Computed values

| crystal | space group | case | theory | PBEsol+U+V average voltage for complete sodium deintercalation [V] |
|---|---|---|---|---|
| NaV(SO<sub>4</sub>)F<sub>2</sub> | No. 14 | element: Na | PBEsol+U+V (each end's U and V by linear response) | 4.55 |
| sodium copper trifluoride perovskite | - | element: Na | PBEsol+U+V (each end's U and V by linear response) | 5.58 |